Simulation summary

We ran r2SCAN on sulfur in gold and found that its slope of the stacking-fault energy is -1.276 mJ/m² per at.%, its stacking-fault energy of the pure metal is 32.428 mJ/m² and its volume added per dissolved atom is 5.028 Å³. We ran r2SCAN on a Pt3Au gate electrode on amorphous HfO2 (remark: a learned potential made the glass) and found that its work function of the parted electrode is 5.278 eV and its unrelaxed work of separation is 1.127 J/m². We ran r2SCAN+rVV10 on Ni (001) deposited on ThO2 (110) and found that its spacing is 2.20 Å. When the 2D heterostructure HfNI/WTeS is calculated with r2SCAN+rVV10 with HSE06 band edges (remark: this method failed a lab check: barrier for holes), the hole barrier from the lower sheet into the upper is -0.783 eV. We ran r2SCAN with HSE06 band edges on Be on InAlP2(110) (remark: this method failed a lab check: a barrier's change between two contacts on one III–V crystal; this method failed a lab check: a barrier's change between two nitrides or other such compounds on Si or Ge) and found that its electron barrier is 0.97 eV and its hole barrier is 1.26 eV. We ran r2SCAN+rVV10 on In (101) deposited on N-terminated Ta2N (11−21) and found that its work of separation is 1.23 J/m², its work of adhesion (at most twice the metal's surface energy) is 1.03 J/m², its contact angle is 0 degrees and its spacing is 1.84 Å. We ran r2SCAN+rVV10 with HSE06 band edges on Ru (0001) deposited on 4H-structured SiC (10−10) and found that its electron barrier is 1.71 eV. We ran r2SCAN on the InP–amorphous GaO1.09N0.27 interface (remark: a learned potential made the glass; this method failed its lab check) and found that its insulator density is 5.069 g/cm³ and its insulator's optical permittivity is 3.848.